Simulation summary

Calculations on RbICl (Cmcm) with PBEsol (remark: doubtful: the cell and its end members may not have kept one structure) yield an energy of mixing ΔE_mix (reference states: RbCl2 and RbI2, both in space group I4/mmm) of -9.897 meV atom⁻¹.